Computed values

Task: estimate the DFT-PBE result for trigonal HgCd2S2Se(11-20) surface [P3m1, No. 156] (8.5 Å film).
Answer: electron affinity χ 4.56 eV

Task: estimate the DFT-r2SCAN result for tetragonal NbWO4(100) surface [P-421m, No. 113] (9.9 Å film).
Answer: electron affinity χ 5.12 eV

Q: What does DFT-HSE06 give for a (001)-oriented film of KCl (about 12 Å thick, with Na for the outermost K)?
A: The electron affinity χ is 1.79 eV.

Task: estimate the AM05 result for the (110) surface of rutile GeO2 [P42/mnm] (12.5 Å film).
Answer: electron affinity χ 6.36 eV

Task: estimate the DFT-PBE result for tetragonal CuBiOTe(100) surface [P4/nmm, No. 129] (8.1 Å film).
Answer: electron affinity χ 3.70 eV

Task: estimate the DFT-PBE result for CuPt-ordered Ga0.5Al0.5As(11-20) surface [R3m, No. 160] (8.0 Å film).
Answer: electron affinity χ 4.10 eV

Task: estimate the DFT-PBE result for trigonal ordered GaP0.5As0.5(11-20) surface [P3m1, No. 156] (3.9 Å film).
Answer: electron affinity χ 3.80 eV

Task: estimate the r²SCAN+D3(BJ) result for a sheet of Sb6SSe4Te4 [Cm] (2 layers) (remark: doubtful).
Answer: electron affinity χ 4.79 eV

Q: What does r²SCAN+D3(BJ) give for a nanosheet of beta-GaS [P63/mmc, No. 194] (1 layer)?
A: The electron affinity χ is 3.73 eV.

Q: What does DFT-PBE give for CuPt-ordered In0.5Al0.5P(11-20) surface [R3m, No. 160] (10.1 Å film)?
A: The electron affinity χ is 4.31 eV.

Task: estimate the DFT-PBEsol result for a nanosheet of monoclinic SO6I2 [C2/c, No. 15] (2 layers).
Answer: electron affinity χ 5.35 eV

Task: estimate the HSE06@PBE result for rock-salt LiCl(001) surface [Fm-3m, No. 225] (7.7 Å film).
Answer: electron affinity χ 0.97 eV

Task: estimate the DFT-PBEsol result for rhombohedral TlSbPBr(11-20) surface [R3m, No. 160] (7.9 Å film).
Answer: electron affinity χ 3.19 eV

Q: What does r²SCAN+D3(BJ) give for trigonal ordered In0.5Ga0.5P(11-20) surface [P3m1, No. 156] (4.0 Å film)?
A: The electron affinity χ is 3.72 eV.

Task: estimate the vdW-DF-C09 result for rhombohedral ordered Mg0.75Zn0.25O(11-20) surface [R-3m, No. 166] (7.5 Å film).
Answer: electron affinity χ 3.00 eV

Q: What does DFT-PBEsol give for the (010) surface of In2Ga2As3Sb [Cm] (4.2 Å film)?
A: The electron affinity χ is 3.70 eV.

Q: What does DFT-PBE give for trigonal In3Al3SbP2As3(10-10) surface [P31m, No. 157] (18.6 Å film)?
A: The electron affinity χ is 3.73 eV.

Task: estimate the DFT-PBE result for a nanosheet of trigonal WSSe [P3m1, No. 156] (4 layers) (remark: doubtful).
Answer: electron affinity χ 3.30 eV

Task: estimate the RPBE result for the (11-20) surface of In4NP2As [R3m] (4.0 Å film).
Answer: electron affinity χ 3.36 eV

Task: estimate the DFT-HSE06 result for zinc-blende HgTe(110) surface (13.8 Å film).
Answer: electron affinity χ 4.35 eV
Experiment gives HgTe (F-43m) an electron affinity of 5.5 eV.

Q: What does HSE06@PBE give for trigonal Li2HfF6(11-20) surface [P-31m, No. 162] (10.1 Å film)?
A: The electron affinity χ is 2.37 eV.

Q: What does DFT (LDA) give for a nanosheet of ordered AlTe0.5Se0.5 (remark: doubtful)?
A: The electron affinity χ is 3.97 eV.

Q: What does DFT-PBEsol give for a sheet of BP?
A: The electron affinity χ is 4.30 eV.

Q: What does HSE06@PBE give for the (11-20) surface of Si3Ge2Sn [P3m1] (4.0 Å film, hydrogen-capped)?
A: The electron affinity χ is 2.66 eV.

Task: estimate the HSE06@PBE result for a nanosheet of monoclinic ordered BiSbSe0.5Te2.5 [C2/m, No. 12] (1 layer).
Answer: electron affinity χ 4.27 eV

Q: What does SCAN give for rhombohedral ordered In0.5Ga0.25Al0.25N(11-20) surface [R3m, No. 160] (6.7 Å film)?
A: The electron affinity χ is 4.43 eV.

Task: estimate the DFT-r2SCAN result for a sheet of SnGeSeTe [Pmc21] (2 layers) (remark: doubtful).
Answer: electron affinity χ 3.45 eV

Q: What does DFT-PBEsol give for vacancy-ordered double perovskite Rb2PdCl6(111) surface [Fm-3m, No. 225] (17.1 Å film)?
A: The electron affinity χ is 5.39 eV.

Q: What does LAK give for orthorhombic Ta2O5(010) surface [Cmmm, No. 65] (6.5 Å film)?
A: The electron affinity χ is 3.28 eV.
Experiment gives Ta2O5 (phase not stated) an electron affinity of 3.3 eV.

Q: What does DFT-PBE give for monoclinic LaY3O6(010) surface [Cm, No. 8] (7.3 Å film)?
A: The electron affinity χ is 1.29 eV.

Q: What does DFT-PBEsol give for rhombohedral LiNbO3(11-20) surface [R3c, No. 161] (7.7 Å film)?
A: The electron affinity χ is 4.53 eV.
Measurements on LiNbO3 (R3c) find an electron affinity of 1.5 eV.

Q: What does DFT-PBEsol give for rock-salt LiI(110) surface (8.5 Å film)?
A: The electron affinity χ is 2.13 eV.
When LiI (Fm-3m) is measured, the electron affinity is 1.4 eV.